DFT results

Calculations on Ti3Te5 (space group P-1) with HSE yield a density of electronic states g(E) within roughly 0.4 eV on either side of the Fermi level of 0.453 states/eV per atom.

Calculations on YCoGe (space group P4/nmm) with r²SCAN yield a density of electronic states g(E) within roughly 0.4 eV on either side of the Fermi level of 0.784 states/eV per atom.

Calculations on neutral antisite Al on the Ta sublattice in AlCoIrTa (space group P4mm) (supercell of 32 atoms) with vdW-DF-cx yield a density of electronic states g(E) within roughly 0.4 eV on either side of the Fermi level of 0.637 states/eV per atom.

With SG4, we obtain for neutral O at an interstitial site in TiW7 (space group P4/mmm) (supercell of 32 atoms) a density of electronic states g(E) within roughly 0.4 eV on either side of the Fermi level of 0.454 states/eV per atom.

Calculations on Ge incorporated on the Mo sublattice in A15 Mo3Sn (1 in every 24 substituted) with MVS yield a density of electronic states g(E) within roughly 0.4 eV on either side of the Fermi level of 0.573 states/eV per atom.

With r²SCAN-L, we obtain for a neutral Sb vacancy in PdSb2Ti6 (space group P31m) (supercell of 27 atoms) a density of electronic states g(E) within roughly 0.4 eV on either side of the Fermi level of 1.155 states/eV per atom.

Calculations on neutral antisite Pd on the Ta sublattice in PdTaZn2 (space group P4/mmm) (supercell of 32 atoms) with GGA-PBEsol yield a density of electronic states g(E) within roughly 0.4 eV on either side of the Fermi level of 0.475 states/eV per atom.

With r²SCAN, we obtain for Al incorporated on the Zn sublattice in AgInPdZn (space group F-43m) (1 in every 8 substituted) a density of electronic states g(E) within roughly 0.4 eV on either side of the Fermi level of 0.282 states/eV per atom.

With HSE, we obtain for a neutral Ti vacancy (site 2 of 3) in N6TaTi5 (space group C2/m) (supercell of 36 atoms) a density of electronic states g(E) within roughly 0.4 eV on either side of the Fermi level of 0.301 states/eV per atom.

With rMS-RPBEl, we obtain for Bi2Nb9S16 (space group C2/m) (far configuration) a density of electronic states g(E) within roughly 0.4 eV on either side of the Fermi level of 0.485 states/eV per atom.

With GFN1-xTB (tight binding), we obtain for Se incorporated on the S sublattice in NbS (space group P-6m2) (Se doping level: 12.5%) (remark: doubtful: the cells may differ in a second way, such as a distortion that only some of them made, so their differences needn't come from the stated change) a density of electronic states g(E) within roughly 0.4 eV on either side of the Fermi level of 1.699 states/eV per atom.

Calculations on MgPd2Zn (space group Immm) with GGA-PBEsol yield a density of electronic states g(E) within roughly 0.4 eV on either side of the Fermi level of 0.234 states/eV per atom, a G_Hill of 55.56 GPa, a modulus of elasticity (Hill average) of 146.5 GPa, a Poisson's ratio (Hill) of 0.318, a longitudinal wave velocity of the polycrystalline aggregate of 4.901 km/s and a polycrystalline transverse sound velocity of 2.530 km/s.

Calculations on Sb incorporated on the P sublattice in P12Ru4Y (space group Im-3) (1 in every 24 substituted) with BEEF-vdW (remark: doubtful: the average over energy may be far from the value at the Fermi level itself, and can even change the other way) yield a density of electronic states g(E) within roughly 0.4 eV on either side of the Fermi level of 0.175 states/eV per atom.

Calculations on Au incorporated on the Ni sublattice in GaNi4Sc (space group F-43m) (1 in every 16 substituted) with GGA-PBEsol yield a density of electronic states g(E) within roughly 0.4 eV on either side of the Fermi level of 0.772 states/eV per atom.

Calculations on Mo incorporated on the Mn sublattice (site 1 of 2) in Mn2W (space group P6_3/mmc) (1 in every 24 substituted) with r²SCAN+SOC yield a density of electronic states g(E) within roughly 0.4 eV on either side of the Fermi level of 1.188 states/eV per atom.

Calculations on neutral H at an interstitial site in Co4HfZn8 (space group C2/m) (supercell of 26 atoms) with r²SCAN yield a density of electronic states g(E) within roughly 0.4 eV on either side of the Fermi level of 0.453 states/eV per atom, a spin polarization P close to the Fermi level of -19.39 %, a total spin magnetic moment of the cell of 11.24 Bohr magnetons and a maximum local spin moment of 1.530 Bohr magnetons.

Calculations on N incorporated on the C sublattice (next to 5 Ti and 1 V) in C3Ti2V (space group I4/mmm) (N doping level: 16.7%) with HSE yield a density of electronic states g(E) within roughly 0.4 eV on either side of the Fermi level of 0.310 states/eV per atom.

Calculations on a neutral B vacancy in BCPdY (space group P4/nmm) (supercell of 32 atoms) with HSE yield a density of electronic states g(E) within roughly 0.4 eV on either side of the Fermi level of 0.125 states/eV per atom.

Calculations on Mg3NiPd2Ga3 (space group P-62m) with r²SCAN+rVV10 (remark: doubtful) yield a density of electronic states g(E) within roughly 0.4 eV on either side of the Fermi level of 0.376 states/eV per atom.

Calculations on Sr4GaBi (space group C2/c) with HISS yield a density of electronic states g(E) within roughly 0.4 eV on either side of the Fermi level of 0.519 states/eV per atom.

With r²SCAN+rVV10, we obtain for Ir3MoZr4 (space group I4/mmm) a density of electronic states g(E) within roughly 0.4 eV on either side of the Fermi level of 0.441 states/eV per atom.

With GGA-PBEsol, we obtain for Ag3CuIn3 (space group P6_3/mmc) (remark: doubtful) a density of electronic states g(E) within roughly 0.4 eV on either side of the Fermi level of 0.325 states/eV per atom.

Calculations on N substituting for C (site 4 of 7) in Hf4Zr3C7 (space group Cm) (1 in 21) with r²SCAN+D3(BJ) yield a density of electronic states g(E) within roughly 0.4 eV on either side of the Fermi level of 0.131 states/eV per atom.

With LDA, we obtain for Al2Fe25 (space group R-3m) (far configuration) a density of electronic states g(E) within roughly 0.4 eV on either side of the Fermi level of 1.607 states/eV per atom, a spin polarization P close to the Fermi level of -14.48 %, a total spin magnetic moment of the cell of 56.68 Bohr magnetons and a maximum local spin moment of 2.289 Bohr magnetons.